DFT results

| crystal | theory | remark | result |
|---|---|---|---|
| CH3N(C)CH2CCH2* → CH3N(C)CH2CCH* + H* on Ni(111) | harmonic transition-state theory on RPBE//rev-vdW-DF2 | - | log10 k_fwd (s⁻¹) at 200 °C 10.9; log10 k_fwd (s⁻¹) at 300 °C 11.3; log10 k_fwd (s⁻¹) at 400 °C 11.5; lg(k_rev/s⁻¹) at 300 °C, site-normalised, unit coverages 4.7 |
| the reaction Mo(OH)* + H* → Mo* + H2O* on Mo(321) | harmonic transition-state theory on optB88-vdW//rev-vdW-DF2 | the same calculation in rev-vdW-DF2 missed its lab check on barriers; the saddle is only one stage's, and another may be higher; DFT didn't follow the whole path | common logarithm of the rate constant of the forward reaction in s⁻¹ per site, at 200 °C and unit coverages -6.1; common logarithm of the rate constant of the forward reaction in s⁻¹ per site, at 300 °C and unit coverages -2.6; common logarithm of the rate constant of the forward reaction in s⁻¹ per site, at 400 °C and unit coverages -0.1; lg(k_rev/s⁻¹) at 300 °C, site-normalised, unit coverages 10.8 |
| elementary step C2H5* + * → C2H4* + H* on TaSi2(10-12) with Si termination | harmonic transition-state theory on optB88-vdW//rev-vdW-DF2 | the same calculation in rev-vdW-DF2 missed its lab check on barriers | log10 k_fwd (s⁻¹) at 200 °C 1.2; log10 k_fwd (s⁻¹) at 300 °C 3.2; log10 k_fwd (s⁻¹) at 400 °C 4.6; lg(k_rev/s⁻¹) at 300 °C, site-normalised, unit coverages 6.1 |
| dissociation of adsorbed CH2C(C)CH2 into CH2C(C)CH* and H* on Si-terminated t-MoSi2(112) (tetragonal) | harmonic transition-state theory on optB88-vdW//rev-vdW-DF2 | the same calculation in rev-vdW-DF2 missed its lab check on barriers; the surface itself rearranges | log10 k_fwd (s⁻¹) at 200 °C -1.0; log10 k_fwd (s⁻¹) at 300 °C 1.3; log10 k_fwd (s⁻¹) at 400 °C 2.9; lg(k_rev/s⁻¹) at 300 °C, site-normalised, unit coverages 0.1 |